## hydroxylated α-cristobalite SiO₂(101) (4.9 OH/nm², single silanols), etch step (*O)3SiF + HF(g) + H2O(g) → (*O)2SiF2 + *OH + H2O(g) (HF breaking the Si-O back bond, with H2O as the proton's relay; biaxially strained by -2%), periodic slab with a lateral area of 1.57 nm²
rev-vdW-DF2//r2SCAN+rVV10 results
remark: not checked against measurements; a better way to the gas may need less
energy required to desorb the volatile reaction product: 0.66 eV

## Si₃N₄(0001) (β phase) covered by NH₂ at 6.0 per nm² and NH at 6.0 per nm², etch step (*N)2(*NH)SiF + HF(g) + HF(g) → (*N)(*NH)SiF2 + *NH + HF(g) (HF breaking the Si-N back bond (to *N), with a second HF as the proton's relay), lateral cell area of 1.50 nm²
RPBE//r2SCAN+rVV10 results
remark: not checked against measurements; a better way to the gas may need less
energy of the desorbed gaseous product relative to its adsorbed state: 0.10 eV

## NiAl(110) with 1.1 Br per nm² on its terrace, etch step *Ni + *Br → NiBr(g) (the Ni is an adatom, and takes Br from the terrace), 0.92 nm² cell
r2SCAN+rVV10 results
remark: not checked against measurements; the open-shell product is less sure
energy of the desorbed gaseous product relative to its adsorbed state: 3.54 eV

## clean m-WO₃(001), etch step *OH + *OH → *O + H2O(g) (H2O forming from OH and a neighbouring OH; once the site has reacted with 2 HBr), lateral cell area of 1.08 nm²
rev-vdW-DF2//r2SCAN+rVV10 results
remark: not checked against measurements
energy of the desorbed gaseous product relative to its adsorbed state: 0.69 eV

## hydroxylated Y₂O₃(111) surface of the bixbyite phase, with 3.1 bridging OH per nm², reaction O-H* + O-Y(MeCp)2* → (O)2Y(MeCp)* + MeCpH (later ligand exchange; following O-H* + Y(MeCp)3 → O-Y(MeCp)2* + MeCpH; the grafted Y is bonded to one O and one OH of the surface), periodic cell with a 1.94 nm² cross section
r2SCAN+rVV10 results
remark: not checked against measurements
energy change on desorption of the product molecule (adsorbed → gas): 0.06 eV

## bare InAs(110), etch step *In + *AsH2 + HBr(g) → *In-Br + AsH3(g) (HBr turning AsH2 into AsH3; once the site has reacted with 2 HBr), 1.57 nm² cell
rev-vdW-DF2//r2SCAN+rVV10 results
remark: not checked against measurements; a better way to the gas may need less; includes a rearrangement after desorption
energy required to desorb the volatile reaction product: -0.22 eV

## clean m-ZrO₂(001), etch step *OH + *OH → *O + H2O(g) (H2O forming from OH and a neighbouring OH; once the site has reacted with 2 HBr), lateral cell area of 1.07 nm²
rev-vdW-DF2//r2SCAN+rVV10 results
remark: not checked against measurements; the product is barely a minimum; the surface is metastable, as it has a lower form
energy of the desorbed gaseous product relative to its adsorbed state: 1.12 eV

## fluorinated monoclinic HfO2(-111), with 18.3 F per nm², ligand transfer F* + CH3COOH → CH3COO* + HF, which hands CH3COO to a top Hf atom (originally bonded to 5 F and 3 O), 1.31 nm² cell
ωB97M-V//r2SCAN+rVV10 results
remark: not checked against measurements; includes a rearrangement after desorption; other bonds change too; the ligand ends on another atom; the starting site has a lower form; the surface is metastable, as it has a lower form
energy of the desorbed gaseous product relative to its adsorbed state: -0.05 eV